DFT results

monoclinic ordered In0.5Al0.5Se in C2/m, in the InAlS2 lattice / vdW-DF3-opt1 / DOS within ~0.2 eV of E_F 0.070 states/eV per atom